r2SCAN meta-GGA gives CrVO4-type InVO4 a G_VRH of 45.73 GPa, a polycrystalline Young's modulus (Hill) of 116.9 GPa, a Poisson's ratio (Voigt–Reuss–Hill average) of 0.278, a longitudinal sound velocity v_l (polycrystalline) of 5.643 km/s, a transverse sound velocity v_t of the polycrystalline aggregate of 3.128 km/s and a Debye temperature from elastic constants of 434.6 K.

SevenNet-0 (machine-learned potential) predicts that the Sc-Pd-Ni compound Sc5PdNi4 in P4/mmm has a G_VRH of 19.00 GPa, a polycrystalline Young's modulus (Hill) of 53.80 GPa, a single-crystal elastic constant C11 of 126.2 GPa, a single-crystal elastic constant C12 of 90.76 GPa, a single-crystal elastic constant C13 of 99.72 GPa and a single-crystal elastic constant C33 of 130.0 GPa.